{"compound": "TaMoC2", "space_group": "R-3m", "system": "(10-10)-plane biaxial strain: +3.6%, cell clamped out of plane", "method": "DFT-PBEsol", "density of states at the Fermi energy [states/eV per atom]": 0.476, "avg. Fermi velocity v_F [10⁵ m/s]": 5.794, "energy relative to the unstrained structure [meV atom⁻¹]": 64.90, "mean biaxial stress (tension positive) [GPa]": 25.04}
{"compound": "PbSi9", "space_group": "C2", "method": "DFT-r2SCAN", "density of states at the Fermi energy [states/eV per atom]": 0.304}
{"compound": "Mn2FeCo", "space_group": "P4/mmm", "system": "uniaxial [001] strain of +1%", "method": "DFT-PBEsol", "remark": "doubtful", "density of states at the Fermi energy [states/eV per atom]": 0.894}
{"compound": "TiVSi2", "space_group": "Cmmm", "system": "at 12 GPa", "method": "DFT-PBE", "density of states at the Fermi energy [states/eV per atom]": 0.633, "avg. Fermi velocity v_F [10⁵ m/s]": 3.293}